First-principles data

Calculations on rhombohedral Sn₂SSe in R-3m (R-3m ordering, 25% unlike pairs) with DFT-LDA (remark: doubtful: it includes the strain energy of another functional's geometry) yield a relative energy taking the R-3m atomic ordering with 12% unlike-species pairs as zero of -0.021 meV per atom.